Computed values

Compound & Symmetry & Case & Functional & Remark & Result \\
\hline
β-Si$_3$N$_4$(0001) (NH$_2$: 6.0 nm⁻², NH: 6.0 nm⁻²) & - & band of the bend of CH bonded to two C and Ru (mixed with the C-C stretch of CH2 bonded to two C; the 4th highest in wavenumber of 7 such; one mode per cell) at the reacting site after the step Ru(chd)(CO)3 → Ru(chd)(CO)2* + CO (chd = 1,3-cyclohexadiene), 1.5 nm² cell & rev-vdW-DF2 & not checked against measurements; the product may have lower forms & IR intensity per cell with the field normal to the surface 0.0 km/mol \\
gas-phase addition pathway from MoOCl$_3$ + SiH$_2$Cl$_2$ to Mo(SiH$_2$ClO)Cl$_4$ & - & - & ωB97M-V//ωB97X-D3(BJ) & not checked against measurements & enthalpy barrier at 298 K with respect to the free reactants on the doublet potential energy surface 57.8 kJ/mol \\
adsorbed Cr monomer on Si(100)-(2×1) with one Cl at each end of every surface dimer & - & - & GGA-PBEsol & the same calculation in r2SCAN+rVV10 missed its lab check on barriers; the adatom is metastable, as it's lower once it enters or rearranges the surface & hopping barrier along the easiest diffusion direction 0.126 eV \\
(101) face of alpha-cristobalite SiO$_2$ carrying 4.9 hydroxyls per square nanometre as single silanols & - & C atom (in C7H12NOZr; bonded to 3 H and N; one of 2 alike) of the adsorbed product of the step O-Zr(C5H5)(NMe2)2* + H2O → O-Zr(C5H5)(NMe2)(OH)* + HNMe2 (earlier: ZrCp(NMe2)3 binds at O-H and loses NMe2 as HNMe2), coverage 0.61 per nm² & r2SCAN ΔSCF on r2SCAN+rVV10 geometries & not checked against measurements; the product may have lower forms & shift in C 1s binding energy from that of C bonded to 3 H and N in tris(dimethylamido)cyclopentadienylzirconium vapour 0.26 eV \\
aluminum nitride AlN & P6$_3$mc, no. 186 & Al primary knock-on atom (PKA), wurtzite structure, bonded to 4 N, 192-atom cell at 0 K, kicked along [-0.52 1 -0.48 0.13], 41° from pointing at a bonded neighbour, on a line that passes 0.4 Å from the Al atom 3.1 Å ahead & r2SCAN molecular dynamics & not checked against measurements; from the kinematics of one head-on collision with a free atom & lowest H ion impact energy that can deliver the threshold recoil for any residual damage 425 eV; lowest He ion impact energy that can deliver the threshold recoil for any residual damage 131 eV; lowest B ion impact energy that can deliver the threshold recoil for any residual damage 72.2 eV; lowest F ion impact energy that can deliver the threshold recoil for any residual damage 60.8 eV; lowest Ar ion impact energy that can deliver the threshold recoil for any residual damage 61.3 eV; lowest As ion impact energy that can deliver the threshold recoil for any residual damage 75.8 eV \\
ZnTe & F-43m & Ge on Zn's site, net spin 0 μB at charge +2 and 1 μB at charge +1 & HSE & - & (2+/+) charge transition level above the VBM 0.54 eV; (2+/+) charge transition level below the CBM 1.71 eV \\
SiC & P6$_3$mc, no. 186 & 6H polytype, in tension along [0001], other stresses relaxed & r²SCAN & - & transverse strain along [2$\bar{1}$$\bar{1}$0] at 1% tensile strain -0.1 %; transverse strain along [2$\bar{1}$$\bar{1}$0] at 2.5% tensile strain -0.2 %; transverse strain along [2$\bar{1}$$\bar{1}$0] at 5% tensile strain -0.3 %; transverse strain along [2$\bar{1}$$\bar{1}$0] at 7.5% tensile strain -0.4 %; transverse strain along [2$\bar{1}$$\bar{1}$0] at 10% tensile strain -0.4 %; transverse strain along [2$\bar{1}$$\bar{1}$0] at 12.5% tensile strain -0.4 % \\
Si-H cleavage by HF(aq) in SiH$_2$(OH)-H & - & 3 further explicit waters, etchant at 1 mol/L, associative path & PBE0-D3(BJ)/SMD//B3LYP-D4 & this method missed its lab check; in ωB97M-V/SMD it lies below a neighboring minimum, so is no barrier from that side & ΔG$_{TS1}$ vs. isolated reactants (Si–F bond making plus 2 H transfers, T = 25 °C) 50.5 kJ/mol \\